With HSE06 on r2SCAN geometries, we obtain for an O atom (bonded to 1 In, 1 Ga and 2 Zn; 2.79 Å from the defect) at interstitial H (charge -1; as a hydroxyl; nearest metals Zn at 2.5 Å, Ga at 2.6 Å, Ga at 2.6 Å, Zn at 2.7 Å and In at 3.0 Å) in a-InGaZnO4 (remark: such values missed their lab check; a learned potential made the glass; it may ionize in a larger cell; metals trap two of the electrons, and in HSE06 such forms are almost never as stable as charge +1; includes a lasting rearrangement of the glass) an oxygen-17 quadrupolar coupling C_Q of -2.75 MHz.